When an O atom (bonded to 2 In and 1 Zn; 3.64 Å from the defect) at an O vacancy holding one H (charge +1; as H on metal; the missing O was bonded to 2 Ga and 1 Zn; nearest metals Ga at 1.8 Å, Ga at 2.0 Å, Zn at 2.7 Å, Zn at 2.9 Å and Zn at 3.2 Å) in InGaZnO₄ (amorphous, quench rate = 3 K/ps) is calculated with LAK on r2SCAN geometries (remark: such values missed their lab check; a learned potential made the glass), the quadrupole coupling C_Q of ¹⁷O is 4.27 MHz.